DFT results

At the DFT-r2SCAN level, TiRhPtAu [I-4m2] shows an ε2^inter(0.5 eV) of 38, an ε2^inter(0.75 eV) of 31, an ε2^inter(1 eV) of 38, an ε2^inter(1.25 eV) of 31, an ε2^inter(1.5 eV) of 26 and an ε2^inter(2 eV) of 31.
According to DFT-r2SCAN, Sr3Mg2Ag7 [R-3m] has an ε2^inter(0.5 eV) of 152, an ε2^inter(0.75 eV) of 78, an ε2^inter(1 eV) of 37, an ε2^inter(1.25 eV) of 18, an ε2^inter(1.5 eV) of 11 and an ε2^inter(2 eV) of 6.0.
According to DFT-r2SCAN, hexagonal SrGa3 [P63/mmc, no. 194] has an ε2^inter(3 eV) of 14 and an ε2^inter(5 eV) of 7.0.
At the DFT-r2SCAN level, monoclinic Sc6PN2S3 [C2/m, no. 12] shows an ε2^inter(3 eV) of 4.6 and an ε2^inter(5 eV) of 8.0.
According to DFT-r2SCAN, hexagonal YScRh [P-62m, no. 189] has an ε2^inter(0.5 eV) of 38, an ε2^inter(0.75 eV) of 21, an ε2^inter(1 eV) of 20, an ε2^inter(1.25 eV) of 25, an ε2^inter(1.5 eV) of 21 and an ε2^inter(2 eV) of 13.
At the DFT-r2SCAN level, cubic Sr3Rh4Sn4 [I-43m, no. 217] shows an ε2^inter(3 eV) of 8.5 and an ε2^inter(5 eV) of 6.4.
At the DFT-r2SCAN level, tetragonal LaNiPtSb2 [P4/nmm, no. 129] shows an ε2^inter(0.5 eV) of 58, an ε2^inter(0.75 eV) of 47, an ε2^inter(1 eV) of 30, an ε2^inter(1.25 eV) of 18, an ε2^inter(1.5 eV) of 21 and an ε2^inter(2 eV) of 16.
At the DFT-r2SCAN level, trigonal VW4Mo [P-3m1, no. 164] shows an ε2^inter(3 eV) of 21 and an ε2^inter(5 eV) of 25.
At the DFT-r2SCAN level, cubic Rh2CdIn [Fm-3m, no. 225] shows an ε2^inter(3 eV) of 9.6 and an ε2^inter(5 eV) of 9.4.
According to DFT-r2SCAN, tetragonal ScCo4P2 [P42/mnm, no. 136] has an ε2^inter(3 eV) of 14 and an ε2^inter(5 eV) of 7.4.
At the r2SCAN+rVV10 level, tetragonal Ba2Au4SnBi3 [P-4m2, no. 115] shows an ε2^inter(0.5 eV) of 67, an ε2^inter(0.75 eV) of 28, an ε2^inter(1 eV) of 20, an ε2^inter(1.25 eV) of 19, an ε2^inter(1.5 eV) of 19 and an ε2^inter(2 eV) of 18.
According to r2SCAN+rVV10, LaY2Bi3 [Immm] has an ε2^inter(3 eV) of 13 and an ε2^inter(5 eV) of 9.1.
At the DFT-r2SCAN level, rhombohedral Sr3Au2 [R-3, no. 148] shows an ε2^inter(3 eV) of 1.6 and an ε2^inter(5 eV) of 4.3.
According to DFT-r2SCAN, Ag2Au9Ge [P4/mmm] has an ε2^inter(3 eV) of 8.7 and an ε2^inter(5 eV) of 5.0.
According to DFT-r2SCAN, orthorhombic Ca4CuAgN2 [Amm2, no. 38] has an ε2^inter(3 eV) of 5.3 and an ε2^inter(5 eV) of 3.0.
According to DFT-r2SCAN, orthorhombic MoPd3 [Pmmn, no. 59] has an ε2^inter(0.5 eV) of 39, an ε2^inter(0.75 eV) of 42, an ε2^inter(1 eV) of 53, an ε2^inter(1.25 eV) of 56, an ε2^inter(1.5 eV) of 44 and an ε2^inter(2 eV) of 43.
According to DFT-r2SCAN, tetragonal Sr2Pt3AuZn4 [P-4m2, no. 115] has an ε2^inter(3 eV) of 8.9 and an ε2^inter(5 eV) of 3.7.
At the DFT-r2SCAN level, tetragonal NbRh5In4 [P4/mmm, no. 123] shows an ε2^inter(3 eV) of 12 and an ε2^inter(5 eV) of 8.6.
At the r2SCAN+rVV10 level, Y3Sn5Bi2 [Cmmm] shows an ε2^inter(0.5 eV) of 120, an ε2^inter(0.75 eV) of 75, an ε2^inter(1 eV) of 50, an ε2^inter(1.25 eV) of 38, an ε2^inter(1.5 eV) of 29 and an ε2^inter(2 eV) of 23.
At the DFT-r2SCAN level, orthorhombic La4Rh3Pt [Pmm2, no. 25] shows an ε2^inter(0.5 eV) of 34, an ε2^inter(0.75 eV) of 31, an ε2^inter(1 eV) of 32, an ε2^inter(1.25 eV) of 29, an ε2^inter(1.5 eV) of 27 and an ε2^inter(2 eV) of 25.
According to DFT-r2SCAN, tetragonal Ca2Ni3AgSb4 [P-4m2, no. 115] has an ε2^inter(3 eV) of 11 and an ε2^inter(5 eV) of 8.4.
At the DFT-r2SCAN level, HfRh6In5 [Cmmm] shows an ε2^inter(3 eV) of 12 and an ε2^inter(5 eV) of 10.
According to DFT-r2SCAN, orthorhombic ordered Sr0.5Ca0.5Cu2 [Immm, no. 71] has an ε2^inter(3 eV) of 8.0 and an ε2^inter(5 eV) of 3.2.
According to r2SCAN+rVV10, tetragonal Sr2CuAu3Sb4 [P-4m2, no. 115] has an ε2^inter(0.5 eV) of 34, an ε2^inter(0.75 eV) of 21, an ε2^inter(1 eV) of 12, an ε2^inter(1.25 eV) of 7.8, an ε2^inter(1.5 eV) of 6.8 and an ε2^inter(2 eV) of 18.
According to DFT-r2SCAN, tetragonal MgPd15In4 [P4/mmm, no. 123] has an ε2^inter(0.5 eV) of 64, an ε2^inter(0.75 eV) of 38, an ε2^inter(1 eV) of 25, an ε2^inter(1.25 eV) of 20, an ε2^inter(1.5 eV) of 26 and an ε2^inter(2 eV) of 26.
At the DFT-r2SCAN level, orthorhombic DyNiGe3 [Cmmm, no. 65] shows an ε2^inter(3 eV) of 15 and an ε2^inter(5 eV) of 11.
At the DFT-r2SCAN level, orthorhombic Zr6C4Sb [Cmcm, no. 63] shows an ε2^inter(3 eV) of 14 and an ε2^inter(5 eV) of 9.5.
According to DFT-r2SCAN, tetragonal Y2Ir4Ga3Sn [P-4m2, no. 115] has an ε2^inter(3 eV) of 12 and an ε2^inter(5 eV) of 6.9.
According to DFT-r2SCAN, HfRhGa4 [Cmcm] has an ε2^inter(3 eV) of 22 and an ε2^inter(5 eV) of 10.
At the DFT-r2SCAN level, CaPdSi [P213] shows an ε2^inter(3 eV) of 9.3 and an ε2^inter(5 eV) of 4.9.
At the r2SCAN+U level, RbV3F9 [P6/mmm] shows an ε2^inter(3 eV) of 0.01 and an ε2^inter(5 eV) of 0.13.
According to DFT-r2SCAN, Ti6O [P-31c] has an ε2^inter(3 eV) of 17 and an ε2^inter(5 eV) of 6.3.